First-principles data

RaHfSeS2 in Ima2 by r²SCAN+rVV10 → theoretical density 6.96 g/cc, ΔE vs. competing phases 25 meV per atom, crystal binding energy relative to isolated atoms 5.48 eV per atom
lutetium silver sulfide LuAgS$_{2}$ in I4$_{1}$md by a calculation of effective masses (r²SCAN on HSE06's structure, without spin-orbit coupling) → averaged hole mass from the r2SCAN meta-GGA 0.64 mₑ, electron effective mass for density of states calculations 0.29 mₑ, electron effective mass in the lightest direction 0.24 mₑ, maximum directional electron effective mass 0.33 mₑ, splitting between the lowest and next conduction bands at the conduction band minimum 0.49 eV, density of states effective mass of holes m$_{dh}$ 1.94 mₑ
ordered Na$_{0.5}$Li$_{0.5}$N$_{3}$ in P$\bar{4}$ by DFT (r2SCAN) → ΔE$_{f}$ -0.1 eV per atom
MoTiK2O6 in P4mm by DFT (r2SCAN) → mean atomic volume 13 Å³/atom
LiMgCl3 in C2/m by r²SCAN+rVV10 → net magnetic moment μ 0.0 Bohr magnetons per atom
lithium mercury telluride Li$_{2}$Hg$_{2}$Te$_{3}$ in Imm2 by DFT (r2SCAN) → ΔE$_{f}$ -0.6 eV per atom
BaPo$_{2}$ in P4$_{2}$/mnm by rev-vdW-DF2 → mean atomic volume 50 Å³/atom
hexagonal elpasolite Cs$_{2}$NaAlF$_{6}$ in R$\bar{3}$m by r²SCAN+rVV10 → net magnetic moment μ 0.0 Bohr magnetons per atom
sodium lead antimonide Na$_{5}$PbSb in R3m by DFT (r2SCAN) → total DOS at the Fermi energy 0.358 per eV per atom
intermetallic Mg$_{2}$PdZn in Fm$\bar{3}$m by DFT (r2SCAN) → net magnetic moment μ 0.0 Bohr magnetons per atom
defect chalcopyrite CdAl$_{2}$Se$_{4}$ by DFT (r2SCAN) → largest squared coupling factor of the longitudinal thickness mode 0.8 %, maximum longitudinal piezoelectric strain coefficient 3.8 pC/N, e$_{33}$,max 0.21 C m⁻², g$_{33}$,max 50.0 mV m/N, piezoelectric d coefficient for hydrostatic loading 0.0 pC/N, maximum shear-mode piezoelectric charge coefficient 7.3 pC/N
Li$_{7}$Cr$_{2}$O$_{6}$F$_{3}$ in C2/m by a learned potential, at 300 K with vibrations, on a structure that the potential relaxed and DFT didn't → MLIP atomic volume at 300 K with phonon contributions 8.38 Å³/atom
SnSb$_{2}$Te$_{3}$I$_{2}$ in R$\bar{3}$m by hybrid DFT (HSE06) → theoretical E$_{g}$^dir 0.95 eV
LiSbS$_{2}$ in C2/c by hybrid DFT (HSE06) → theoretical bandgap energy 0.0 eV
intermetallic LiMg$_{3}$Pt$_{2}$ in Pn$\bar{3}$m by r²SCAN+rVV10 → photon-energy span of the hyperbolic band 0.00 eV, chroma √(a*² + b*²) 6, lightness L* 84, a* 4, CIE 1976 colour parameter b* 5, minimum principal-axis plasma energy ħω_p,min 4.47 eV
intermetallic TbThPbBi in F$\bar{4}$3m by r²SCAN+rVV10 (remark: 4f moments left out) → maximum magnetic moment on an individual atom 0.20 μB, net magnetization 0.07 T, absolute DOS spin polarization at E$_{F}$ 21 %, ferromagnetic stabilization energy relative to the lowest competing magnetic order 11 meV per magnetic atom
Cs$_{4}$ZnGe$_{3}$Cl$_{12}$ in R3m by r²SCAN+rVV10 (remark: without LO-TO splitting) → maximum zone-center phonon frequency (no LO-TO splitting) 308 cm-1
KBaHg2 in Fm-3m by DFT-PBE → theoretical density 6.53 g/cc, ΔE vs. competing phases 49 meV per atom, crystal binding energy relative to isolated atoms 1.13 eV per atom, total DOS at the Fermi energy 1.04 per eV per atom
BiAsO$_{4}$ in I4$_{1}$/a by hybrid DFT (HSE06) → theoretical bandgap energy 4.4 eV
intermetallic ScVPt$_{6}$ in Fm$\bar{3}$m by DFT (r2SCAN) → theoretical density 17.24 g/cc, ΔE vs. competing phases 8 meV per atom, crystal binding energy relative to isolated atoms 6.16 eV per atom, total DOS at the Fermi energy 0.83 per eV per atom
Ta$_{4}$SiP in P4/mcc by linear response in PBEsol → electron-phonon coupling strength 0.64
half-Heusler TiIrSn by r²SCAN, from the optical spectrum → conduction-electron plasma energy 3.06 eV
Cs$_{2}$TeO$_{4}$ in C2/m by r²SCAN, of the electrons alone, at long wavelengths → n 1.627, optical birefringence 0.015
HgSb$_{2}$O$_{6}$ in P$\bar{3}$1m by DD-r²SCANH with spin-orbit coupling → theoretical bandgap energy 3.1 eV